Simulation summary

- the reaction CCH2OH* + O* → CCHOH* + OH* on Ru(0001): rev-vdW-DF2 (remark: this method missed its lab check) ΔE‡ from the separately adsorbed reactants 1.35 eV
- reaction Mo((CH3)3CN)2Cl2* + Al* → Mo((CH3)3CN)2Cl* + AlCl* on Mo(110): RPBE//rev-vdW-DF2 (remark: the barrier may be far too high, as the path may not begin at the reactant's lowest pose; an earlier saddle may be higher) ΔE‡ from the separately adsorbed reactants 1.01 eV